Calculated properties

We ran PBEsol on the band of the O-H stretch of hydrogen-bonded OH bonded to two Hf (the 2nd highest in wavenumber of 3 such; one mode per cell) at the reacting site after the step O-H* + TaCl5 → O-TaCl4* + HCl on hydroxylated m-HfO2(-111) (2.3 terminal OH and 2.3 μ-OH per nm²) (1.3 nm² cell) (remark: such values missed their lab check in r2SCAN+rVV10; the product may have lower forms) and found that its harmonic wavenumber is 2829 cm-1.
When a free-standing (100) film of 8 cation layers cut from tetragonal (P42/nmc) Hf0.5Zr0.5O2 (indexed on a 3.6 × 3.6 × 5.2 Å cell, Hf and Zr in alternate planes, at -3% biaxial strain, bare) is calculated with r²SCAN+rVV10 (remark: not checked against measurements; the film left that phase as it relaxed, and what it became depends on the search), the effective coordination number in cation layer 1 (counted from the surface, mean of both faces) is 5.0, the effective coordination number in cation layer 2 (counted from the surface, mean of both faces) is 6.6, the effective coordination number in cation layer 3 (counted from the surface, mean of both faces) is 6.5 and the effective coordination number in cation layer 4 (counted from the surface, mean of both faces) is 6.6.
We ran r²SCAN+rVV10 on fluorinated anatase TiO2(101), with 5.2 terminal F and 5.2 bridging F per nm², after adsorbing 6.9 HF per nm² (1.16 nm² cell) (remark: a rebuilt layer, which a real surface needn't reach) and found that its mean Bader charge before the modification (lifted surface Ti bonded to 3 F of the added atoms) is 2.42 e, its mean Bader charge after the modification (lifted surface Ti bonded to 3 F of the added atoms) is 2.48 e, its mean length of the intact back bonds to F, O before the modification (lifted surface Ti bonded to 3 F of the added atoms) is 1.979 Å and its mean length of the intact back bonds to F, O after the modification (lifted surface Ti bonded to 3 F of the added atoms) is 2.146 Å.
We ran HSE06 on r²SCAN geometries on an interstitial Ge in organosilicate glass (SiCOH), CH3/Si = 1/3 (charge +1, Fermi level at mid-gap, mean over cells' lowest sites) (remark: not checked against measurements; the glass is a bond-switching model) and found that its solution energy (against a free Ge atom) is -0.69 eV.
We ran PBEsol ΔSCF on r²SCAN+rVV10 geometries on a surface Si atom (bonded to 3 Ge, and to F of the adsorbate; 0.4 Å below the adsorbate-free surface's top heavy atom) beside reacted F2 (split into 2 × F (on Si)) on bare Si0.5Ge0.5(100) in the p(2×2) buckled-dimer reconstruction (coverage 0.82 per nm²) (remark: one random arrangement of the alloy; other products may be lower) and found that its core-level Si 2p3/2 binding energy (from the vacuum level of the adsorbate-free surface, calibrated to one measured line) is 105.06 eV and its core-level Si 2p3/2 binding-energy shift (relative to the substrate's own line) is 0.77 eV.
We ran r²SCAN on HSE06 geometries on a hydrogen–carbon defect pair (H_i–C_B) in BN [F-43m] (charge -1, spin 1/2, about Cs symmetry, nucleus: B with 4 N at 1.49 to 1.59 Å, 2.38 Å from the atom with the most spin) (remark: this charge is never the stable one) and found that its quadrupole coupling eQVzz/h of ¹¹B is -0.96 MHz and its net spin on the atom (in its Voronoi cell) is 0.003 electrons.
When the reaction Zr-O-H* + GaMe3 → Zr-O-GaMe2* + CH4 (next cycle's ligand exchange; following O-H* + ZrCl4 → O-ZrCl3* + HCl and then O-ZrCl3* + H2O → O-ZrCl2(OH)* + HCl and then O-ZrCl2(OH)* + H2O → O-ZrCl(OH)2* + HCl and then O-ZrCl(OH)2* + H2O → O-Zr(OH)3* + HCl; the grafted Zr is bonded to one O and one OH of the surface) on low-cristobalite SiO2(101) carrying 4.9 single (Q³) SiOH groups per 100 Å² (1.63 nm² cell) is calculated with r²SCAN+rVV10, the zero-point correction to the activation barrier (from the adsorbed state) is -0.06 eV, the zero-point correction to the transition-state energy (relative to the separated reactants) is 0.00 eV, the zero-point correction to the adsorption energy before reaction is 0.06 eV and the zero-point correction to the reaction energy (from the separated reactants to the separated products) is 0.09 eV.
We ran HSE06 ΔSCF on r²SCAN+rVV10 geometries on a Sn atom (bonded to 3 N, and to As of the surface) of intact adsorbed Sn(NMe2)4 on clean GaAs(110) surface (coverage 0.74 per nm²) (remark: not checked against measurements; partly dissociated, with a bond stretched by over 18%) and found that its core-level Sn 3d5/2 binding-energy shift (relative to Sn bonded to 4 N in gaseous Sn(NMe2)4) is -0.45 eV.
When the product complex in the RuCl3 + CH3Cl abstraction channel of the gas-phase RuCl4 + CH3 reaction (doublet) is calculated with PW6B95-D3(BJ)//ωB97X-D3(BJ) (remark: not checked against measurements; a ground state's spin is unsure), the enthalpy at 298 K relative to the separated reactants is -131.6 kJ/mol.
We ran HSE06 on r²SCAN+rVV10 geometries on t-phase ZrO2 (space group P42/nmc) with 6.25 cation% Y and 3.12 cation% Mo (stress-free, one quasi-random Zr29Y2MoO64 cell) (remark: the same calculation in r2SCAN+rVV10 missed its lab check) and found that its energy relative to the polar Pca21 phase is 2.0 meV per formula unit.
We ran transition-state theory on HSE06-D3(BJ)//r²SCAN+rVV10 on the reaction O-H* + O-GaEt2* → (O)2GaEt* + C2H6 (later ligand exchange; following O-H* + GaEt3 → O-GaEt2* + C2H6; the grafted Ga is bonded to one O and one OH of the surface) on hydroxylated bixbyite In2O3(111), with 3.4 bridging OH per nm² (1.78 nm² cell) (remark: r2SCAN+rVV10 missed its lab check on barriers; a lower path may exist) and found that its log10 of the rate constant of crossing the barrier in s⁻¹ (100 °C) is -10.0, its log10 of the rate constant of crossing the barrier in s⁻¹ (200 °C) is -5.0, its log10 of the rate constant of crossing the barrier in s⁻¹ (300 °C) is -1.7 and its log10 of the rate constant of crossing the barrier in s⁻¹ (400 °C) is 0.6.
When an O atom (bonded to 2 Ga and 1 Zn; 3.79 Å from the defect) at an O vacancy with one H 4.0 Å away (charge +1; as H on metal; the missing O was bonded to 3 Ga; the metals nearest to the vacant site are Ga at 1.7 Å, Ga at 2.1 Å, Ga at 2.4 Å, Ga at 3.0 Å and Ga at 3.4 Å) in amorphous Ga-Zn oxide (Ga:Zn = 5:1) is calculated with LAK on r²SCAN geometries (remark: such values missed their lab check; a learned potential made the glass; includes a lasting rearrangement of the glass), the quadrupole coupling C_Q of ¹⁷O is 4.87 MHz.
We ran r²SCAN+rVV10//rev-vdW-DF2 on the reaction TiCpCl3* → TiCpCl2* + Cl* on Si-terminated C54-TiSi2(111) precovered with 7.3 CH3 per nm² (1.36 nm² cell) (remark: the same calculation in rev-vdW-DF2 missed its lab check on clean surfaces' barriers; the barrier may be too high, as the path starts above the reactants' lowest state; the surface itself rearranges; counts from the reactant's rearranged layer; the top may be too high, as its layer is in a higher form than the reactant's; may include a further rebuilding of the surface; it binds differently on the clean surface) and found that its energy of the transition state less that on the clean surface, both relative to the gas is 0.57 eV.
We ran DD-PBE0 on HSE06 geometries on a boron–arsenic defect pair (BGa–AsN) in wurtzite GaN (charge +1, spin 1/2, about Cs symmetry, nucleus: Ga with 3 N at 1.92 to 1.93 Å and 1 As at 2.31 Å, 2.31 Å from the atom with the most spin, mean of 2 alike) and found that its quadrupole coupling eQVzz/h of ⁶⁹Ga is 13.0 MHz and its net spin on the atom (in its Voronoi cell) is 0.014 electrons.
We ran HISS on a vacancy–scandium defect pair (VSi–ScSi) in 4H-SiC (on the hexagonal site of Si and the quasi-cubic site of Si, net spin 3 μB at charge -2 and 2 μB at charge -3) (remark: the same atoms are lower as another defect; the spin is unsure; the pair isn't bound at some charges) and found that its mass-weighted displacement ΔQ between the charge states (-2/-3) is 1.81 amu^½ Å and its largest displacement of an atom between the charge states (-2/-3) is 0.20 Å.
When osmium impurity atoms dissolved in ruthenium silicide RuSi [Pm-3m] (rich limits set by the pure elements or spontaneous vacancies, ignoring other compounds) is calculated with RPBE on r²SCAN geometries (remark: not checked against measurements), the equilibrium activation energy of diffusion as an interstitial, from its most stable site (Ru-rich) is 8.16 eV and the equilibrium activation energy of diffusion as an interstitial, from its most stable site (Si-rich) is 8.63 eV.
We ran r2SCAN on ZnS in the flat-layer P6_3/mmc-type hexagonal structure (planarity imposed), 33.3% of cation sites occupied by Mg (stress-free, one quasi-random Zn32Mg16S48 cell) (remark: not checked against measurements) and found that its energy relative to the wurtzite phase is 259.8 meV per formula unit.
We ran ωB97M-V/C-PCM//B3LYP-D4 on the aqueous cleavage of the Ti-N bond of Ti(NH2)3-NHTi(NH2)3 (a cluster model of a nitrogen-rich nitride of Ti) by HO2⁻ (keeping its O-O bond) (3 further explicit waters, etchant at 1 mol/L, a path on which the metal first binds the new group) (remark: this method missed its lab check; includes the metal's uptake of water; the metal may hold too few waters; forms with a further bridge, which can be much lower, were left out) and found that its Gibbs energy of the reactant complex relative to the separated reactants (25 °C) is -239.9 kJ/mol, its Gibbs energy of the first transition state relative to the separated reactants (Ti-O forms and H transfer, 25 °C) is -246.7 kJ/mol, its Gibbs energy of the first intermediate relative to the separated reactants (with the bond whole and a new group other than water on the metal, 25 °C) is -251.2 kJ/mol, its Gibbs energy of the second intermediate relative to the separated reactants (with the bond whole and a new group other than water on the metal, 25 °C) is -289.5 kJ/mol, its Gibbs energy of the third transition state relative to the separated reactants (H transfer, 25 °C) is -272.2 kJ/mol and its Gibbs energy of the third intermediate relative to the separated reactants (with the bond whole and a new group other than water on the metal, 25 °C) is -277.3 kJ/mol.
We ran harmonic transition-state theory on RPBE//rev-vdW-DF2 on the reaction Ru(EtCp)2* + O* → Ru(EtCp)* + cyclo[C(CH2CH3)(O)CHCHCHCH]* on Ru(10-15) precovered with 5.9 O per nm² (1.69 nm² cell) (remark: the layer rearranges into a higher form than its reference, and a lower one may exist; an adsorbate's ring lies on the surface, and has nearly left its metal; an adsorbed state may be short-lived; the search may have missed a lower arrangement of the layer; only an estimate, as no saddle converged; may be too fast, as any rise to the separated fragments isn't counted) and found that its log10 of the forward rate constant in s⁻¹ (200 °C, per site at unit coverages) is -5.3, its log10 of the forward rate constant in s⁻¹ (300 °C, per site at unit coverages) is -1.9 and its log10 of the forward rate constant in s⁻¹ (400 °C, per site at unit coverages) is 0.6.
When the Σ5 (310) symmetric tilt grain boundary about the [001] axis in L12 Al3Sc, with Ni substituting for Sc (0.95 solute atoms per nm²) is calculated with r²SCAN + Landauer transport (remark: this method missed its lab check on pure metals' clean boundaries; may not be converged), the specific resistance added to the clean boundary's is 0.3 fΩ m², the specific resistance is 2.09 fΩ m², the mean electron reflection probability is 54.8 % and the Landauer conductance per area is 0.2619 ×10¹⁵ S/m².
When heavily doped Si (Fd-3m) with Be substituting for 1.56% of the host atoms (7.7×10²⁰ cm⁻³) (periodic array of neutral dopants, at the undoped r2SCAN lattice, no spin-orbit coupling) is calculated with TASK on r²SCAN geometries (remark: not checked against measurements), the Fermi level below the valence band edge is 0.393 eV and the Fermi level below the conduction band edge is 1.290 eV.
When the reaction Zr(CH3O)(MeCp)2* → Zr(MeCp)2* + CH3O* on Al-terminated D023-ZrAl3(110) is calculated with optB88-vdW//rev-vdW-DF2 (remark: this method puts whole depositions too far uphill), the reaction energy (each species adsorbed separately) is 0.21 eV.
When an isolated Na adatom on the bare InAs(110) surface is calculated with transition-state theory on PBEsol with r²SCAN+rVV10's prefactor (remark: the same calculation in r2SCAN+rVV10 missed its lab check on barriers; the prefactor is assumed, and may be tenfold off; only a scale, as the barrier is under 3 kT), the rate per path of hopping in the easiest direction (400 °C) is 2.3e+11 s⁻¹.
When Pt(MeCp)Me3 adsorbed on bare Mo (110) (coverage 0.89 per nm², intact) is calculated with rev-vdW-DF2 (remark: the same calculation in r2SCAN+rVV10 missed its lab check; partly dissociated, with a bond stretched by over 18%), the adsorption energy (negative if bound) is -4.54 eV.
When an Ni atom dissolved interstitially in amorphous SiBCN with 8% H content (charge 0, mean over cells' lowest sites) is calculated with DD-PBE0 on r²SCAN geometries (remark: not checked against measurements; the glass is a bond-switching model; the guest binds to a flaw of the glass in some cells; the glass settled further in some cells), the solution energy (against a free Ni atom) is -3.29 eV.
When the cleavage of the Si-N bond in SiF3-N(SiH3)2 (a Si3N4 model cluster) by aqueous F⁻ (6 further explicit waters, etchant at 1 mol/L, associative path) is calculated with LC-ωPBE-D3(BJ)/SMD//B3LYP-D4 (remark: this method missed its lab check), the Gibbs energy of the fourth transition state relative to the separated reactants (Si-N breaks, 25 °C) is -30.0 kJ/mol and the Gibbs energy of the product complex relative to the separated reactants (25 °C) is -56.0 kJ/mol.
When a heterobilayer with ZrS2 on top of polar CuInP2Se6 (√3×√3 on 1×1 cells, rotated by 30°, the polar layer strained to fit, the polar layer's dipole away from ZrS2, which lies on its side without the Cu) is calculated with rev-vdW-DF2 (remark: not checked against measurements; sensitive to the choice of valence shells), the interlayer binding energy is 19.36 meV/Å² and the interlayer spacing between the facing atomic planes is 3.030 Å.
We ran ωB97M-V//ωB97X-D3(BJ) on the bimolecular gas-phase insertion step SiHCl + SiCl(CH3)3 → CH3Si(CH3)2SiHCl2 and found that its reaction enthalpy at 298 K is -161.3 kJ/mol, its Gibbs energy of reaction at 100 °C and 1 bar is -100.8 kJ/mol, its Gibbs energy of reaction at 200 °C and 1 bar is -83.6 kJ/mol, its Gibbs energy of reaction at 300 °C and 1 bar is -66.5 kJ/mol and its Gibbs energy of reaction at 400 °C and 1 bar is -49.4 kJ/mol.
We ran binary-encounter-Bethe (BEB) theory on Hartree-Fock orbitals with an ωB97M-V threshold on gaseous VO(OMe) (name: methoxooxovanadium) (remark: not checked against measurements; its ionization threshold is unsure) and found that its total electron-impact ionization cross section at 10 eV is 0.0992 Å² and its total electron-impact ionization cross section at 12 eV is 0.321 Å².
When interstitial H near the interface of SiO2 on relaxed Si0.25Ge0.75(001) (8.6 Å into the Si0.25Ge0.75 from interface 1, bonded to 1 Ge + 1 Si at charge +1, bonded to 1 Si at charge -1) is calculated with HSE06 (remark: one site in one model; a metastable level; this method missed its lab check), the transition level above valence band of amorphous SiO2 (0/-1) is 4.41 eV and the transition level below conduction band of amorphous SiO2 (0/-1) is 3.06 eV.
We ran optB88-vdW//rev-vdW-DF2 on Si2Cl6 adsorbed at Co/Si-terminated CoSi(100) with 2.6 nm⁻² of pre-adsorbed Me-amd (1.56 nm² cell, Me-amd: N,N'-dimethylacetamidinate) (remark: the same calculation in rev-vdW-DF2 missed its lab check on clean surfaces; an adsorbed state may be short-lived; the clean surface's cell may differ in width) and found that its change in adsorption energy from the clean surface (positive if weaker) is 0.28 eV.
When the reaction Al-O + NH3 → Al-NH2 + H-O of one molecule with one Al-O bond in amorphous LaAlO3 network (mean over 3 typical bonds) is calculated with rev-vdW-DF2 on r²SCAN+rVV10 geometries (remark: barely checked against measurements; a learned potential made the glass; probably about 0.2 eV too low, to judge by coupled cluster on molecules; the search is unsure in glasses with a metal; at some sites the attacked bond doesn't fully break; at some sites it includes a lasting rearrangement of the glass), the transition-state energy (relative to the free gas and the empty glass) is 2.20 eV.